{"formula": "bare monoclinic HfO2(-111)", "case": "ordered monolayer of the thiol C2H6S (R-SH → RS* + H*, R = ethyl, H* on a surface anion)", "xc": "rev-vdW-DF2", "remark": "this kind of calculation missed its lab check; at one density or more, protons moved, so the layer isn't quite the equation's product", "energetically most favourable coverage on a per-molecule basis, of 2.29 and 4.58 [molecules/nm²]": 2.29}
{"formula": "Cu(100) (clean surface)", "case": "ordered monolayer of the phosphonic acid C12H11O3P (R-PO(OH)2 → RPO3H* + ½ H2, R = biphenyl-4-yl)", "xc": "rev-vdW-DF2", "remark": "this kind of calculation missed its lab check; at one density or more, a proton has passed between the heads, so the equation gives their average form", "most favourable monolayer density in terms of energy per molecule (of 3.94, 4.51 and 5.26) [molecules/nm²]": 3.94}
{"formula": "clean (0001) facet of α-phase Al₂O₃", "case": "ordered monolayer of the sulfonic acid C18H38O3S (R-SO3H → RSO3* + H*, R = octadecyl, H* on a surface anion)", "xc": "r2SCAN+rVV10 on rev-vdW-DF2 geometries", "remark": "this kind of calculation missed its lab check", "most favourable monolayer density in terms of energy per molecule (of 2.56, 3.41 and 5.11) [molecules/nm²]": 3.41}